Calculated properties

NbSi2 (P6_222, no. 180), C40 structure, in tension along [0001], other stresses relaxed | r²SCAN (remark: past the first instability in r2SCAN) | minimum acoustic wave modulus ρv_min² (17.5% strain in tension): 35.1 GPa
amorphous indium gallium oxide with an atomic In:Ga ratio of 1:5, Ga atom (neighbours O at 1.82, 1.87, 1.88 and 1.89 Å; nearest metal Ga at 2.89 Å; 6.57 Å from the defect) at an O vacancy holding one H (charge 0; as H on metal; the missing O was bonded to 1 In and 2 Ga; nearest metals Ga at 1.8 Å, Ga at 2.2 Å, In at 2.2 Å, Ga at 2.9 Å and Ga at 3.3 Å) | HSE06 on r2SCAN geometries (remark: a learned potential made the glass; it may ionize in a larger cell; this form is never the stable one in HSE06) | s-orbital spin population in the atom's PAW sphere: 0.006 electrons | atomic p spin population (PAW sphere): 0.004 electrons | d component of the site-projected spin magnetisation (PAW sphere): 0.001 electrons
rutile MgF2, iron interstitial | r²SCAN (remark: a lower state may be missing; the guest may have taken a host atom's site) | N_unpaired (q = -1): 3 | Fe local moment for q = -1 (PAW sphere): 2.94 μ_B
OH-terminated α-Al2O3(0001) with 15.3 bridging OH nm⁻², band of the C-C stretch of CH bonded to two C (mixed with the bend of CH bonded to two C; the 2nd highest in wavenumber of 3 such; one mode per cell) at the reacting site after the step O-H* + SiPh(OMe)3 → O-SiPh(OMe)2* + MeOH, 1.4 nm² cell | PBEsol (remark: the product may have lower forms) | mean length of the bonds involved in the stretch: 1.402 angstrom
monoclinic HfO2, tin–copper defect pair (Sn_{Hf}–Cu_{i}), charge +2, spin 1/2, about C1 symmetry, nucleus: Hf with 7 O at 2.04 to 2.23 Å and 1 Cu at 2.56 Å, 2.56 Å from the atom with the most spin | DD-PBE0 on HSE06 geometries | local spin population from Voronoi analysis: -0.005 electrons
diamond cubic Si (Fd-3m, no. 227), tin–tellurium defect pair (Sn_{Si}–Te_{Si}), in its lowest form at each charge | r²SCAN | relaxation volume in charge state 0: 21.8 Å^3 | strain derivative of the formation energy in charge state 0 under tensile biaxial strain in the (001) plane: -167 meV/% | dE_f/dε for uniaxial stress ∥ [110] (ε > 0 in tension, q = 0, min. over orientations): -103 meV/% | rate of change of the formation energy with uniaxial-stress tensile strain along [110], q = 0, highest value over orientations: -54 meV/%
a single Ag adatom on Ir(110) | PBEsol | energy change for site exchange with a surface atom: 0.813 eV
Ga DB (As_2O back-bonded) near Al2O3/GaAs(001) with Ga termination, 0.8 Å into the GaAs from interface 1, the upper cation-terminated (001) face of GaAs against Al2O3, total charge 0, reaction: among the atoms of Ga• + HF, a step that breaks As-Ga, Al-O and F-H and forms Al-F | HSE06 (remark: one path at one site in one model; an end point may not be fully relaxed; not checked against measurements) | ΔEIS vs. DB⁰ + HF(g): 0.15 eV | energy of the final state with respect to the neutral dangling bond plus free HF: -0.80 eV
zinc-blende InP (F-43m), Cu on In's site, net spin 1 μB at charge -1 and 0 μB at charge -2 | r²SCAN (remark: such values missed their lab check) | reorganisation energy λ for q = -1, starting at the q = -2 equilibrium geometry: 0.09 eV | SHR in charge state -1, from the geometry of charge state -2: 5.5 | effective vibrational energy ħΩ of the charge -1 state along the -1/-2 configuration coordinate: 12 meV | reorganisation energy λ for q = -2, starting at the q = -1 equilibrium geometry: 0.10 eV | SHR in charge state -2, from the geometry of charge state -1: 5.9 | effective vibrational energy ħΩ of the charge -2 state along the -1/-2 configuration coordinate: 13 meV
thermal ALD of W on W(110) from W((CH3)3CN)2(N(CH3)2)2, then O2, doses: 10 Pa for 2 s then 100 Pa for 10 s, with 5 s purges | a mean-field microkinetic model on RPBE//rev-vdW-DF2 (worse than guessing on published processes) (remark: this model missed its lab check; the growth of metal is probably false, as such processes give oxides; the model has no sink for the precursor's carbon, so any that stays limits growth; saturation is unsure, as dense layers rebuild the surface; no growth of W, with solid W17O47 favoured; that may be false, as this functional puts deposition too far uphill) | net W gain per ALD cycle at a substrate temperature of 300 °C: 0.00 atoms/nm² | net W gain per ALD cycle at a substrate temperature of 400 °C: 0.00 atoms/nm²
atomic H adsorbed on Al-terminated RuAl(100) precovered with 16.7 O per nm², 1.07 nm² cell | rev-vdW-DF2 (remark: the surface itself rearranges; the layer rearranges into a lower form than its reference; the layer has a lower arrangement that the search missed) | total net Bader charge summed over the adsorbate atoms: -0.32 e | adsorbate-induced work function change: -0.25 eV | highest harmonic vibrational frequency of the adsorbate: 1314 cm^-1
amorphous gallium zinc oxide with an atomic Ga:Zn ratio of 2:1, O atom (bonded to 2 Ga and 1 Zn; 2.87 Å from the defect) at interstitial H (charge +1; as a hydroxyl; nearest metals Ga at 2.4 Å, Zn at 2.5 Å, Zn at 2.6 Å, Ga at 2.8 Å and Ga at 3.1 Å) | LAK on r2SCAN geometries (remark: such values missed their lab check; a learned potential made the glass) | ¹⁷O quadrupole coupling C_Q (eQV_zz/h): 4.86 MHz
reaction Ni(CH2CHCH)* → Ni* + CH2CHCH* on Ni-terminated δ-Ni2Si(100) (axes b < a < c) precovered with 8.6 SiCl per nm², 1.05 nm² cell | RPBE//rev-vdW-DF2 (remark: the layer rearranges into a higher form than its reference, and a lower one may exist; the layer has a lower arrangement that the search missed; the barrier may be far too high, as the path may not begin at the reactant's lowest pose; the saddle has no imaginary mode on a rigid slab) | intrinsic activation energy of the surface step, from the adsorbed reactant: 2.48 eV
amorphous In-Ga oxide (In:Ga = 1:2), O atom (bonded to 2 In and 1 Ga at 1.85 to 2.07 Å), defect-free, quenched sample 3 | LAK on r2SCAN geometries (remark: such values missed their lab check; a learned potential made the glass) | ¹⁷O quadrupole coupling C_Q (eQV_zz/h): 4.20 MHz
AlN(0001) at an F coverage of 3/4 relative to the outermost Al atoms, recoil ejection of AlF from the surface, kick along the outward normal to the group AlF as a whole with ligands that it shared with its neighbours, which has 3 Al-N, 1 Al-F and 1 F-Al bonds to the surface and whose Al lies 1.69 Å below the highest atom, 1.00 nm² cell at 0 K, one trajectory after a recoil of 13.12 eV, the departing fragment being the kicked atoms with any ligands that hung on them, less any that have broken away | r2SCAN molecular dynamics | F_restore on the departing fragment, t = 114.04 fs: 0.91 eV/Å | F_restore on the departing fragment, t = 145.39 fs: -1.78 eV/Å
bixbyite In2O3 (Ia-3), Gd on In's site, C2-symmetric In site, neutral, 1e20 defects/cm³ | HSE06 (partly with r2SCAN force constants) + T-matrix and Boltzmann transport (remark: the same calculation in r2SCAN missed its lab check) | average inverse phonon lifetime due to defects at 0.5 THz: 0.0057 ns⁻¹ | average inverse phonon lifetime due to defects at 1 THz: 0.10 ns⁻¹ | average inverse phonon lifetime due to defects at 1.5 THz: 0.69 ns⁻¹ | average inverse phonon lifetime due to defects at 2 THz: 3.6 ns⁻¹ | average inverse phonon lifetime due to defects at 3 THz: 27 ns⁻¹ | average inverse phonon lifetime due to defects at 4 THz: 24 ns⁻¹